DFT results

| crystal | space group | case | theory | remark | result |
|---|---|---|---|---|---|
| HfB₂ (hafnium boride) | No. 191 | Hf-site Pt | PBEsol on r²SCAN geometries | not checked against measurements; may not be converged with the cell's size | dissolution energy of Pt with elemental bulk Pt and Hf as reference states 5.76 eV |
| TiSi₂ (titanium silicide) | No. 63 | Ga interstitial | r2SCAN meta-GGA | not checked against measurements; it pushes an atom of Si off its site | E_sol(Ga) vs. bulk Ga 4.29 eV |
| Ti₅Si₃ (titanium silicide) | No. 193 | Br bound to the Ti vacancy, most stable of the nonequivalent Ti vacancy sites, Br with 5 Ti and 3 Si neighbors, including vacancy formation, Br uptake from HBr with H₂ evolution, Ti chemical potential set by pure Ti | RPBE on rescaled r²SCAN geometries | not checked against measurements | heat of solution without zero-point correction 3.06 eV; solution energy E_sol with r²SCAN ZPE 3.07 eV |
| MoP (molybdenum phosphide) | No. 187 | P-site Mn, chemical potentials bounded by the elemental phases or spontaneous vacancy formation, competing compounds not considered | optB86b-vdW on r²SCAN geometries | not checked against measurements | solution energy of Mn under Mo-rich conditions, relative to bulk Mn 1.86 eV; solution energy of Mn under P-rich conditions, relative to bulk Mn 3.23 eV |
| Ta | Im-3m | interstitial Cr | RPBE on r²SCAN geometries | not checked against measurements | E_sol(Cr) vs. bulk Cr 3.51 eV |
| TiC (titanium carbide) | No. 225 | Ti-site Pd | optB86b-vdW on r²SCAN geometries | not checked against measurements | dissolution energy of Pd with elemental bulk Pd and Ti as reference states 4.99 eV |
| W2C | P-31m | Ta on W's site, rich limits set by the pure elements or spontaneous vacancies, ignoring other compounds | optB86b-vdW on r²SCAN geometries | not checked against measurements | solution energy of Ta under W-rich conditions, relative to bulk Ta -1.06 eV; solution energy of Ta under C-rich conditions, relative to bulk Ta -1.14 eV |
| TiSi (titanium silicide) | No. 62 | I interstitial, minimum-energy configuration, I uptake from I2 gas | RPBE on rescaled r²SCAN geometries | not checked against measurements; the lowest interstitial has a host atom off its site, which may take a high barrier to reach; in the undisturbed crystal it would dissolve less, bind to vacancies much more strongly and perhaps move faster; the small cell strains the interstitial, raising its energy | heat of solution without zero-point correction 8.03 eV; solution energy E_sol with r²SCAN ZPE 8.05 eV |